Simulation summary

[HSE06] interstitial O near the interface of amorphous Hf0.5Zr0.5O2 on amorphous SiO2, 1.2 Å into the amorphous Hf0.5Zr0.5O2 from interface 1, bonded to 3 Zr at charge +1, bonded to 3 Zr at charge -2 (remark: one site in one model; the defect moves or rebonds away from this site; this method missed its lab check): one third of the trace of the 17O hyperfine tensor A, atom with the most spin, charge state -1 = -55.5 MHz
[DD-RSH-CAM] Al4Sb3As (P-43m), Ta on Al's site, an ordered alloy: max. stable charge state q = 1 e, lower end of the stable charge-state range = 0.00 e
[r2SCAN] monoclinic hafnium oxide (P21/c, no. 14), defect pair of an interstitial hydrogen atom and a scandium atom occupying a hafnium lattice site, most stable configuration of each charge state (remark: not checked against measurements): relaxation volume ΔV_rel of the 0 charge state = 0.0 Å³, slope of the defect formation energy versus biaxial strain in the (001) plane (tensile positive) for charge state 0 = -44 meV/%, ∂E_form/∂ε for [100] uniaxial loading with free lateral relaxation, tensile strain positive, charge 0 = -17 meV/%
[one-shot HSE06 on r²SCAN+rVV10 orbitals and geometries] unsupported (101) nanosheet comprising 6 cationic layers of t-Hf0.5Zr0.5O2 (P42/nmc), indexed on a 3.6 × 3.6 × 5.2 Å cell, Hf and Zr in alternate planes, with 2 H2O taken up on each face, doped with 2 Y for Hf and 1 O vacancy per 45 Å² cell, dopants in the outermost cation layer at the face with the higher vacuum level before doping (remark: not checked against measurements): solution energy relative to bixbyite Y2O3 and monoclinic HfO2 = -0.626 eV per Y
[ωB97X-D3(BJ)] product complex of the gas-phase ligand exchange PtH2(MeCp)(CH3) + AlH3 → PtH3(MeCp) + AlH2(CH3), total electron spin 0: distance between the Al and C atoms that become bonded in the reaction = 1.96 Å, Mayer bond order (MBO) of the Al–C bond created during the reaction = 1.07
[harmonic transition-state theory on optB88-vdW//rev-vdW-DF2] the reaction Si2Cl6* → SiCl2SiCl3* + Cl* on Si-terminated TaSi2(10-12) precovered with 6.5 CH3 per nm², 1.53 nm² cell (remark: the same calculation in rev-vdW-DF2 missed its lab check on clean surfaces' barriers; the surface itself rearranges; the barrier may be too low, as DFT didn't follow the whole path; may be too fast, as any rise to the separated fragments isn't counted): log10 of the forward rate constant in s⁻¹ at 200 °C = 6.9, log10 of the forward rate constant in s⁻¹ at 300 °C = 8.0, log10 of the forward rate constant in s⁻¹ at 400 °C = 8.8, log₁₀ of the reaction probability per gas-surface collision at 300 °C, without blocking by the layer = -3.4
[rev-vdW-DF2] dissociation of adsorbed H2O2 into adsorbed OOH and H on Mo(110) at an EtCp precoverage of 2.3 nm⁻², 1.75 nm² of surface per periodic cell (remark: this method missed its lab check on clean surfaces' barriers; any barrier to entering the layer is left out; only an estimate, as no saddle converged; the top lies below the separated reactants or products): apparent activation energy relative to the gas-phase reactant = -0.59 eV
[transition-state theory with Eckart tunneling on ωB97M-V//ωB97X-D3(BJ)] the gas-phase protolysis Rh(CH2CHCH2)3 + CH3CH2OH → Rh(CH2CHCH2)2(CH3CH2O) + CH3CHCH2 (remark: this method missed its lab check on rates): log10 of the high-pressure-limit rate constant (cm³ molecule⁻¹ s⁻¹) at 100 °C = -23.2, log10 of the high-pressure-limit rate constant (cm³ molecule⁻¹ s⁻¹) at 200 °C = -21.6, log10 of the high-pressure-limit rate constant (cm³ molecule⁻¹ s⁻¹) at 300 °C = -20.5, log10 of the high-pressure-limit rate constant (cm³ molecule⁻¹ s⁻¹) at 400 °C = -19.8
[ωB97M-V/SMD//B3LYP-D4 with 12 explicit outer waters] aqueous [Cr(C2H3O2)(OH)(H2O)4]⁺, octahedral, quartet, ligand bound by 1 carboxyl O; ligand, in any protonation state: acetate: sum of IAO charges on the outer-shell water molecules = 0.32 e
[r2SCAN] amorphous In-Zn-O with In:Zn = 2:1, O atom (bonded to 3 In and 1 Zn; 3.69 Å from the defect) at an O vacancy (charge +2; the missing O was bonded to 3 In; nearest metals In at 2.0 Å, In at 2.3 Å, Zn at 3.3 Å, In at 3.3 Å and In at 3.6 Å) (remark: such values missed their lab check; a learned potential made the glass; the structure isn't a minimum in HSE06; includes a lasting rearrangement of the glass): C_Q (e²qQ/h) of ¹⁷O = -2.25 MHz, quadrupolar asymmetry parameter ηQ = 0.02
[HSE06] wurtzite gallium nitride, defect pair of a gallium vacancy and a cadmium atom occupying a gallium lattice site, net magnetization 0 μB (q = 0), 1 μB (q = -1), metastable geometry for q = -1 (remark: the same atoms are lower as another defect): configuration coordinate displacement ΔQ for the 0/-1 transition = 2.92 amu^½ Å, largest atomic displacement between the 0 and -1 charge states = 0.20 Å
[r²SCAN+rVV10] CO on α-cristobalite SiO2 (101) with 4.9 OCH3 per square nanometre, non-dissociative adsorption, θ = 0.61 nm⁻² (remark: not checked against measurements; at best metastable, as a reacted form is lower in r2SCAN+rVV10): E_ads (negative for stable adsorption) = -0.14 eV
[DD-r²SCAN] 4H-silicon carbide, defect pair of a carbon vacancy and a gallium atom occupying a silicon lattice site, most stable configuration of each charge state (remark: not checked against measurements): Ω_rel for q = -1 with EF at the valence-band maximum = 1.6 Å³, relaxation volume in charge state -1 with the Fermi level at the conduction band minimum = 1.1 Å³, gradient of formation energy against tensile biaxial strain, (001) plane, charge -1, p-type limit (EF at VBM) = 22 meV/%, lowest slope of formation energy vs. tensile strain among defect orientations, uniaxial stress along [100], charge -1, Fermi level at the valence band maximum = -61 meV/%, maximum strain derivative of the defect formation energy over orientations, uniaxial tension along [100], charge state -1, Fermi level at the VBM = 83 meV/%
[rev-vdW-DF2//r²SCAN+rVV10] ScF3(100) (5-fold-coordinated site), ligand transfer F* + AlCl(CH3)2 → CH3* + AlFCl(CH3), which hands CH3 to a top Sc atom (originally bonded to 5 F; already with 2 CH3 in place of as many F), simulation cell with a 1.62 nm² cross-section parallel to the surface (remark: r2SCAN+rVV10 missed its lab check on barriers; a lower path may exist; other bonds change too): Ea,rev (from the adsorbed products) = 0.08 eV
[HSE06 ΔSCF on r²SCAN+rVV10 geometries] hydroxyl-covered anatase TiO2(001) with a terminal OH density of 4.7 × 10¹⁴ cm⁻², Ti atom (in C2H7O3Ti; bonded to 3 O, and to 2 O of the surface) of the adsorbed product of the step O-Ti(OMe)3* + H2O → O-Ti(OH)(OMe)2* + MeOH (earlier: Ti(OMe)4 monomer binds at O-H and loses OMe as MeOH), areal coverage of 0.78 per square nanometer (remark: its lab check passed, but had no case like this; the real surface's full reconstruction is left out; the product may have lower forms; less sure for a transition metal in a compound): Ti 2p3/2 CLS relative to the substrate component = -0.54 eV
[r²SCAN on HSE06 geometries] wurtzite aluminum nitride, defect pair of a boron atom occupying an aluminum lattice site and a boron atom occupying an aluminum lattice site, charge -1, spin 1/2, about C1 symmetry, nucleus: Al with 4 N at 1.89 to 1.92 Å, 3.1 Å from the atom with the most spin (remark: this charge is never the stable one; the isotropic part lacks core polarization): ²⁷Al isotropic hyperfine coupling constant = 26.3 MHz, b(²⁷Al) = (A∥ − A_iso)/2 = 1.65 MHz
[r²SCAN on PBEsol geometries] RuSi (ruthenium monosilicide) (Pm-3m, no. 221), random substitution of ruthenium by carbon, 12% of Ru sites, equivalent to 6.1 per 100 total lattice sites (remark: the lattice partly rebuilt itself on relaxing): approximate relative contribution of silicon to the PDOS at EF = 15 %, approximate relative contribution of ruthenium to the PDOS at EF = 82 %, approximate relative contribution of carbon to the PDOS at EF = 4 %
[r2SCAN] BaZrO3 (barium zirconate) (Pm-3m, no. 221), cleavage along the (100) plane, perovskite (cubic), layer spacing 2.10 Å at the cut, mixed Zr–O and Ba–O terminations on the two sides (remark: on a k-mesh that may miss the band edges): theoretical Eg with the two halves rigidly pulled apart by 0.15 Å = 3.63 eV, theoretical Eg with the two halves rigidly pulled apart by 0.3 Å = 3.55 eV, theoretical Eg with the two halves rigidly pulled apart by 0.45 Å = 3.48 eV, theoretical Eg with the two halves rigidly pulled apart by 0.6 Å = 3.40 eV, theoretical Eg with the two halves rigidly pulled apart by 0.8 Å = 3.30 eV, theoretical Eg with the two halves rigidly pulled apart by 1.05 Å = 3.21 eV
[rev-vdW-DF2] Al(C2H5)2Cl* on Al/Ru-terminated RuAl(110) (remark: some starts fell apart, so it may be short-lived): shortest adsorbate-to-substrate Al–Ru bond distance = 2.46 Å, shortest Al(adsorbate)–Al(surface) bond length = 2.69 Å, shortest adsorbate-to-substrate C–Ru bond distance = 2.36 Å, shortest adsorbate-to-substrate Cl–Ru bond distance = 2.59 Å, max. Al-C bond length (adsorbate) = 2.19 Å, Al–H bond length in the adsorbate = 2.00 Å
[r2SCAN] Ru (ruthenium) (P63/mmc, no. 194), S bound to a monovacancy, equilibrated vacancies, P_H2S = P_H2 = 1 bar, provided no compound phase forms (remark: not checked against measurements): log10 of the sulfur solubility (atoms per host atom) at 100 °C = -28.8, log10 of the sulfur solubility (atoms per host atom) at 400 °C = -16.4, log10 of the sulfur solubility (atoms per host atom) at 800 °C = -10.6
[r²SCAN on PBEsol geometries] IrAl (Pm-3m, no. 221), random substitution of aluminum by titanium, 12% of Al sites, equivalent to 6.1 per 100 total lattice sites (remark: a cell changed shape, which a film might not allow): Fermi-level DOS per atom = 0.28 states/(eV atom)
[optB88-vdW//rev-vdW-DF2] adsorbed cyclo-CH2CH2CH2CH2CH2CH2 on the (100) surface of iridium (remark: the same calculation in rev-vdW-DF2 missed its lab check on binding energies): adsorption free energy in the harmonic approximation at 200 °C and 10 Pa = 0.24 eV, adsorption free energy in the harmonic approximation at 300 °C and 10 Pa = 0.47 eV, adsorption free energy in the harmonic approximation at 400 °C and 10 Pa = 0.70 eV
[r²SCAN + harmonic transition-state theory] vacant oxygen site near the boundary between the Al2O3 overlayer and gallium-terminated GaSb(001), 0.2 Å into the amorphous Al2O3 from interface 1, the upper cation-terminated (001) face of GaSb against Al2O3, total charge +1, reaction: H in the O vacancy → the vacancy + H on a nearby anion (remark: one path at one site in one model; the products have a lower arrangement; only H's modes are counted; no tunnelling; not checked against measurements): kr,H/kr,D at 125 °C = 4.9, kr,H/kr,D at 400 °C = 2.6
[r²SCAN with HSE06 band edges] ordered inverse spinel zinc orthostannate (P4122, no. 91), palladium atom occupying a zinc lattice site, Wyckoff 4a site, 6-fold coordinated by O, mean neighbour distance 2.13 Å (remark: less sure for a partly filled d or f shell; the host's gap may be too narrow): (+/2+) charge transition level above the VBM = 1.82 eV, (+/2+) charge transition level below the CBM = 1.45 eV, (0/+) charge transition level above the VBM = 2.79 eV, (0/+) charge transition level below the CBM = 0.48 eV
[r²SCAN+rVV10] anatase TiO2 co-doped with 1 Zn and 2 Sb on Ti sites per 16 formula units, space group C2, fully optimized lattice, most stable atomic arrangement found (remark: not checked against measurements): effective CN of Ti atoms = 5.9, maximum atomic displacement of Ti relative to its ideal position = 0.09 Å, average Zn bond length = 2.060 Å, length of the shortest bond to any zinc atom = 2.019 Å, effective CN of Zn atoms = 5.8, maximum atomic displacement of Zn relative to its ideal position = 0.02 Å
[r²SCAN ΔSCF] rhombohedral lanthanum aluminate (R-3c, no. 167), nickel atom occupying an aluminum lattice site, charge +1, atom: O with 1 Ni at 1.88 Å, 1 Al at 1.98 Å and 4 La at 2.50 to 2.90 Å, 1.9 Å from the defect (remark: such values missed their lab check): initial-state component of the oxygen 1s XPS chemical shift, referenced to the defect-free host = 0.88 eV
[r²SCAN+rVV10 on rescaled rev-vdW-DF2 geometries] outward H diffusion step at the CoSi(100) surface terminated by Co and Si, 10.3 H/nm² adlayer (8/cell), weakest-bound atom, 2.15–4.3 Å deep → subsurface ≤ 2.15 Å deep, most stable site of each range, rest on the surface (remark: not checked against measurements; the slab may have a lower magnetic state; metastable, as a structure with two adatoms bonded lies lower; a lower minimum on the inner side makes the barrier from there higher; not the effective barrier, as the route passes a lower minimum that would trap the atom): ETS − EIS without zero-point energy = 0.63 eV
[HSE06] zincite (zinc oxide), interstitial carbon atom, charge state +1, 1 unpaired electron (remark: from a small supercell, whose images affect the defect strongly; rough, as an atom is too loosely held to be harmonic): on-site force constant of C along the softest direction = 4.2 eV/Å², on-site IFC of C (intermediate axis) = 10.0 eV/Å², maximum principal value of the onsite force-constant tensor Φii of the carbon atom = 83.9 eV/Å²
[DD-PBE0 on r²SCAN+rVV10 geometries] perovskite (SrTiO3)_8 containing 2 Sr-site Bi and 2 Ti-site Sc, single special quasirandom structure, fully relaxed (zero stress), SG Cc (remark: not checked against measurements): theoretical band-gap energy = 4.0 eV
[RPBE on r²SCAN geometries] MoP (P-6m2), K migration by the vacancy mechanism, on Mo's site, paired with a vacancy of Mo, rich limits set by the pure elements or spontaneous vacancies, ignoring other compounds (remark: the same calculation in r2SCAN missed its lab check; a structure wasn't relaxed in its final electronic state; an upper bound; diffusion in real samples may be far faster): Q with thermal equilibrium vacancies (Mo-rich limit) = 5.36 eV, Q with thermal equilibrium vacancies (P-rich limit) = 4.10 eV
[r²SCAN ΔSCF on r²SCAN+rVV10 geometries] hydroxylated α-Al2O3(0001), with 15.3 bridging OH per nm², C atom (in C4H12N2Zr; bonded to 3 H and N; one of 4 alike) of the adsorbed product of the step O-H* + O-Zr(NMe2)3* → (O)2Zr(NMe2)2* + HNMe2 (earlier: Zr(NMe2)4 binds at O-H and loses NMe2 as HNMe2), coverage 0.73 per nm² (remark: not checked against measurements; the product may have lower forms): C 1s CLS relative to gas-phase Zr(NMe2)4 reference (C bonded to 3 H and N, mean over 8 atoms) = -1.12 eV, initial-state part of the C 1s shift (relative to C bonded to 3 H and N in gaseous Zr(NMe2)4, a mean over 8 such atoms) = -0.39 eV, final-state (screening) part of the C 1s shift relative to C bonded to 3 H and N in gaseous Zr(NMe2)4, a mean over 8 such atoms = -0.73 eV
[BEEF-vdW on rev-vdW-DF2 geometries] bare (110)-oriented niobium surface, ordered monolayer of the carboxylic acid C13H26O2 (R-COOH → RCOO* + ½ H2, R = dodecyl), molecules packed at 3.72 per nm², 2 to a cell (remark: this kind of calculation missed its lab check; such changes were mostly too negative; a carboxylate has bent over, and binds through its carbon too): work function shift relative to the uncoated surface = -0.90 eV